Simulation summary

Ba6CeO8 (Fm-3m) | HSE06 | calculated minimum vertical gap between the valence and conduction bands 4.20 eV | crystallographic density D_x 5.62 g/cm3 | energy above the convex hull of competing phases 10 meV/atom
monoclinic NiAlO2 (C2/m) | HSE06 | calculated minimum vertical gap between the valence and conduction bands 1.89 eV | crystallographic density D_x 4.94 g/cm3 | energy above the convex hull of competing phases 110 meV/atom
monoclinic SrFeSi2O6 (C2/c) | r2SCAN+U | calculated minimum vertical gap between the valence and conduction bands 3.23 eV
Re(NH3)2O(OH)2·2H2O (P-1) | HSE06+D3 | calculated minimum vertical gap between the valence and conduction bands 1.03 eV | crystallographic density D_x 3.21 g/cm3 | energy above the convex hull of competing phases 61 meV/atom